{"compound": "LaAu4In2", "space_group": "I4/mmm, No. 139", "method": "r²SCAN", "NN Au–Au separation [Å]": 2.80, "NN In–In separation [Å]": 2.87, "nearest-neighbour La–Au distance [Å]": 3.10}
{"compound": "La2CCl", "space_group": "R-3m, No. 166", "method": "r²SCAN", "absorption cross section per unit volume of a small sphere in water from 400 to 700 nm [μm²/μm³]": 11, "absorption cross section per unit volume of a small sphere in water from 700 to 1350 nm [μm²/μm³]": 15}
{"compound": "KCo2Cr3S8", "space_group": "C2/m, No. 12", "method": "r²SCAN", "average volume per atom [Å³ per atom]": 17.4}
{"compound": "Pt12CuZn3", "space_group": "P4/mmm, No. 123", "method": "r²SCAN", "unscreened Drude ħω_p [eV]": 5.54, "minimum Drude plasma frequency over polarization directions [eV]": 5.39, "LSPR quality factor −ε′/ε″ (λ = 633 nm)": 0.59, "solar absorptance at zero transmittance [%]": 28, "visible light transmission (VLT) through a 10 nm film [%]": 20, "hyperbolic bandwidth [eV]": 0.00}